Simulation summary

Cp adsorbed on Rh(111); rev-vdW-DF2; shortest bond from adsorbate C to surface Rh 2.12 Å; longest C-C bond length within the adsorbate 1.48 Å